formula	space group	theory	G_VRH [GPa]	VRH Young's modulus [GPa]	stiffness matrix element C11 [GPa]	stiffness matrix element C12 [GPa]	stiffness matrix element C13 [GPa]
tetragonal ordered Mg₀.₂₅Hg₀.₇₅S	P4̄m2	PBEsol	16.29	44.78	88.83	38.78	53.18